Simulation summary

amorphous SiO2 with 4.1 Si-CH3 per nm², F atom (bonded to Si of the surface) of reacted atomic F (bonded to the surface, from which CH3 came loose), coverage 0.69 per nm²
functional: HSE06 ΔSCF on r2SCAN+rVV10 geometries
remark: not checked against measurements; one small patch, and a learned potential made the glass; other products may be lower
core-level F 1s binding-energy shift (relative to F bonded to H in gaseous HF): -2.47 eV

SiH₃(ads) on Ti₅Si₃(0001), mixed Si–Ti termination, surface cell area 1.44 nm²
functional: rev-vdW-DF2
remark: the program warned about an electronic state
work function (0.7 per nm²): 4.55 eV
mean Bader charge per adsorbate (0.7 per nm²): -0.71 e
work function (2.8 per nm²): 4.60 eV
mean Bader charge per adsorbate (2.8 per nm²): -0.64 e
work function (3.5 per nm²): 4.61 eV
mean Bader charge per adsorbate (3.5 per nm²): -0.60 e

cyclo[CCCH(O)CHCHCH]* + O* → cyclo[CCCCH(O)CHCH]* + OH* on Mo(321)
functional: r2SCAN+rVV10//rev-vdW-DF2
remark: the same calculation in rev-vdW-DF2 missed its lab check
activation barrier from the separately adsorbed reactants: 1.99 eV

gaseous SrCp, name: (cyclopentadienyl)strontium
functional: ωB97M-V//ωB97X-D3(BJ)
Sr 5s share of the extra electron's orbital in the relaxed anion: 87 %
share of the extra electron's orbital in the relaxed anion that lies outside the free atoms' occupied shells: 11 %
root-mean-square radius of the extra electron's orbital in the relaxed anion: 3.1 Å

a single Cu adatom on two layers of pseudomorphic Ru on Ir(111)
functional: RPBE
remark: the same calculation in r2SCAN+rVV10 missed its lab check on metal adatoms; the added element's arrangement is assumed
adsorption energy from the free atom (negative if bound): -2.686 eV

TiO₂ in the α-PbO₂ structure with 1 Ti replaced by Ce in a cell of 8 formula units, stress σ = 0
functional: HSE06 on r2SCAN+rVV10 geometries
remark: the same calculation in r2SCAN+rVV10 missed its lab check; the α-PbO2-type cell is partly reconstructed; these methods wrongly put other TiO2 phases below rutile; the α-PbO2-type cell's phonons weren't tested
energy relative to the rutile phase: -48.0 meV per formula unit

Ca+Si co-substituted Al₀.₆₇Sc₀.₃₃N in the zinc blende structure (cation site fractions: Ca 4.17%, Si 4.17%), no applied stress, one SQS realization with cell contents Al₂₈Sc₁₆Si₂Ca₂N₄₈
functional: r2SCAN
remark: not checked against measurements
lattice constant a: 4.562 Å

low-density a-InGaZnO₄ (ρ = 5.53 g/cm³), O atom (of a hydroxyl; neighbours Ga at 1.90 Å (which has 4 O), Ga at 2.06 Å (5 O); H at 1.002 Å; 1.0 Å from the defect) at an O vacancy holding two H (charge +2; as one H on metal and a hydroxyl; the missing O was bonded to 1 Ga and 2 Zn; nearest metals Ga at 2.1 Å, Zn at 2.2 Å, Zn at 2.5 Å, Zn at 3.3 Å and Ga at 3.9 Å)
functional: LAK on r2SCAN geometries
remark: such values missed their lab check; a learned potential made the glass; the sign means little, as η is near 1
quadrupole coupling C_Q of ¹⁷O: 4.88 MHz
field-gradient asymmetry η: 0.92